Computed values

| Formula | Symmetry | System | Method | Remark | Result |
|---|---|---|---|---|---|
| WIr2Rh | No. 38 | Au_{Ir} (site 2 of 3), substituted fraction x = 1/16 | r2SCAN+SOC | - | mean density of states in a window of roughly ±0.4 eV centred on EF 0.617 states/eV per atom |
| Mn2Fe2Pd3Ni | No. 22 | - | r2SCAN | - | atomic volume 13.8 Å3/atom |
| MgCdZn2Se4 | Pmm2 | - | LDA | - | calculated widest gap in the density of states around EF 1.049 eV; calculated energy of the lowest unoccupied state relative to the highest occupied state 1.049 eV |
| InGaS2 | No. 11 | (010) face, thickness t = 7.3 Å | PBEsol | - | IP 5.16 eV |
| ZrSSe | No. 10 | neutral V_{S}, 24-atom supercell | DSH | doubtful | net magnetic moment of the simulation cell (spin only) 0.500 μ_B; maximum site-projected spin moment 0.101 μ_B |
| GaAlBAs3 | No. 8 | (010) face, thickness t = 3.8 Å | sX-LDA | - | IP 5.89 eV |
| Ga4P3Sb | No. 1 | Sn_{Sb}, substituted fraction x = 1/4 | r2SCAN | - | substitution energy E_sub 0.92 eV |
| Sn2PtSe6 | C2/m | sheet, 2 layers | r2SCAN+rVV10 | - | calculated E_gap 1.11 eV |